First-principles data

CrSi2-type Al2W
functional: r2SCAN
spectral reflectance R(λ) at 450 nm: 32 %
spectral reflectance R(λ) at 550 nm: 44 %
spectral reflectance R(λ) at 633 nm: 49 %
spectral reflectance R(λ) at 650 nm: 50 %

tetragonal RhMg4Sc5 in P4/mmm
functional: r2SCAN
V/N: 21.9 A^3/atom

tetragonal Zn4Tm8Ba5O21 in I4/m
functional: r2SCAN
O 2p orbital occupancy per atom: 5.1
occupied O 2p band center relative to the valence band maximum: -1.99 eV

Mn3V2Si3O12 in P-1
functional: r²SCAN+U
O 2p orbital occupancy per atom: 5.2
occupied O 2p band center relative to the valence band maximum: -4.85 eV

monoclinic TiFeBi2O6 in Pm
functional: r²SCAN+U
mean net atomic charge of Bi from Bader analysis: 1.93 e
mean net atomic charge of Fe from Bader analysis: 1.45 e
mean net atomic charge of Ti from Bader analysis: 2.30 e
mean net atomic charge of O from Bader analysis: -1.27 e

monoclinic Y6CO3N2 in C2/m
functional: r2SCAN
remark: metallic, and in good metals electrons carry most of the heat
K/G: 1.43
longitudinal sound velocity: 7.15 km/s
S-wave velocity V_S: 4.30 km/s
average elastic wave velocity v_m: 4.76 km/s
Debye temperature: 580 K
theoretical minimum κ_L: 1.5 W/m-K

rhombohedral SnSc2S in R3m
functional: r2SCAN
electric field gradient V_zz at Sn: -30.0 ×10²¹ V/m²
EFG asymmetry parameter η at the Sn site: 0.00
electric field gradient V_zz at S: 0.39 ×10²¹ V/m²
EFG asymmetry parameter η at the S site: 0.00
S quadrupolar coupling magnitude: 0.659 MHz
highest NQR transition frequency for S: 0.330 MHz

orthorhombic Al2PdSc in Cmcm
functional: r2SCAN
interband part of Im ε(ω) at a photon energy of 3 eV: 11
interband part of Im ε(ω) at a photon energy of 5 eV: 11